Calculated properties

crystal, method, remark, "ΔE_sub (Cu from Cu(s), Sc to Sc(s)) [eV]", "solute segregation energy (zero at the corresponding site 4.9 Å deep, negative where this site is more stable) [eV]"
substitutional Cu at the Sc site 0.2 Å below the Al/Sc-terminated Al3Sc(111) surface, BEEF-vdW on rescaled rev-vdW-DF2 geometries, the same calculation in rev-vdW-DF2 missed its lab check on pure metals, 1.94, -0.55